| Crystal | Space group | Theory | Shortest distance from Cs to its first shell of neighbours [Å] | Longest distance from Cs to its first shell of neighbours [Å] |
|---|---|---|---|---|
| CsH2AsO4 (CDA) | P2_1/m, monoclinic | DFT-PBE | 3.193 | 3.761 |